formula  system  method  remark  energy relative to the polar Pca21 phase [meV per formula unit]
P21/c ZrO2 with 6.25% of the cations replaced by Ge  stress-free, one quasi-random Zr30Ge2O64 cell  PBEsol  not checked against measurements  -45.9
tetragonal (P42/nmc) Hf0.5Zr0.5O2 with Si on 9.38% of the cation sites  stress-free, one quasi-random Zr15Hf14Si3O64 cell  r2SCAN+rVV10  this method missed its lab check; the tetragonal cell is distorted, and is tetragonal only on average  -73.7